Simulation summary

compound	space group	case	method	remark	result
Zn2NiFe(110) surface	No. 123	7.4 Å film	DFT-r2SCAN	-	net magnetic moment 0.63 μB per atom
RuTa5(110) surface	No. 123	4.5 Å film	DFT-HSE06	-	density of states within about 0.2 eV of the Fermi level 0.793 states/eV per atom
AlPt2Mn	-	slab model of the (110) surface, about 12 Å thick, with In for the outermost Al	DFT-HSE06	-	density of states within about 0.2 eV of the Fermi level 0.276 states/eV per atom; spin polarisation near the Fermi level -5.55 %; largest spin moment on one atom 4.500 μB
ScGeTaO6(100) surface	No. 102	7.0 Å film	DFT-HSE06	-	surface energy 1.08 J/m²
Bi2Ge3O9	No. 176	selenium dopant on a germanium site (SeGe), 1 in 6	DFT-r2SCAN	-	substitution energy 4.31 eV
Ni5PtSe8	No. 119	neutral missing nickel atom (VNi) (6-fold site), 28-atom cell	PBEsol+DMFT	-	largest lasting moment of a d shell in the paramagnet 0.135 μB; largest instantaneous moment of a d shell 1.093 μB
AuBa8N2	No. 12	-	AM05	doubtful: it includes the strain energy of another functional's geometry	formation energy -0.29 eV per atom
Sc8C3Se4O	No. 166	sulfur dopant on a selenium site (SSe) (site 1 of 2), 1 in 8	DFT-r2SCAN	-	lattice constant a 6.971 Å; lattice constant c 18.14 Å; mean distance from the doped site to its 6 nearest neighbours 2.629 Å; change in volume per atom -0.793 %